compound	symmetry	case	functional	remark	largest atomic magnetic moment [μB]	lowest atomic magnetic moment (negative if opposed to the largest) [μB]	net sum of the atomic magnetic moments (per 6-atom cell) [μB]
Co	P63/mmc	free-standing 1.19 nm thick (0001) film, 6 atomic layers	DFT (PBEsol)	a lower magnetic state may have been missed	1.70	1.57	9.74